{"compound": "orthorhombic Pmc2₁ MgZnO2 with Sb at 1.3×10²¹ cm⁻³ on 6.25% of Zn sites", "system": "ordered alloy host, neutral dopants in a periodic supercell, lattice fixed at undoped r2SCAN values, Cs site, without spin-orbit coupling", "method": "HSE06 on r2SCAN geometries", "remark": "not checked against measurements; another form is close in energy, and other methods may prefer it", "mean energy of the lowest Sb p level in the conduction band (above the valence band edge) [eV]": 5.42, "bottom of the lowest Sb p level in the conduction band (above the valence band edge) [eV]": 5.16, "top of the lowest Sb p level in the conduction band (above the valence band edge) [eV]": 5.69, "filling of the lowest Sb p level in the conduction band [%]": 0.0, "share on Sb of the lowest Sb p level in the conduction band [%]": 43}